Simulation summary

Within DFT-LDA, GaAlN2 (space group R3m) (R3m order with 12% unlike pairs) (remark: doubtful: it includes the strain energy of another functional's geometry) is found to have an energy relative to the R3m ordering with 38% unlike pairs of 0.999 meV/atom.